(101) surface of α-cristobalite SiO<sub>2</sub> with 4.9 Q³ silanols/nm², band of the bend of OH bonded to Si and Ta (mixed with the Si-O stretch of OH bonded to Si and Ta; motion of the slab's own bonds; one mode per cell) at the reacting site before the step Ta-O-H* + HfCl4 → Ta-O-HfCl3* + HCl (earlier: TaCl5 binds at O-H and loses Cl as HCl, then H2O replaces the grafted group's Cl with OH, releasing HCl (four times)), cell area 1.6 nm² | GGA-PBEsol (remark: not checked against measurements) | infrared intensity (per cell, field normal to the surface) 0.1 km/mol
pristine Si(001)(2×1), band of the Ge-Si stretch of SiH bonded to two Cl and Ge (one mode per cell) at the reacting site after the step SiH2Cl2(g) → SiHCl2* + H* (at neighbouring atoms of two dimers in one row (bare Ge and bare Ge)), cell area 2.4 nm² | rev-vdW-DF2 (remark: not checked against measurements; the product may have lower forms) | infrared intensity (per cell, field normal to the surface) 0.1 km/mol